{"compound": "strontium lithium oxide (SrLiO2)", "space_group": "P4/mmm", "method": "MACE-MPA-0 (machine-learned potential)", "remark": "without LO-TO splitting", "highest phonon wavenumber at q = 0 (without LO–TO splitting) [cm⁻¹]": 474}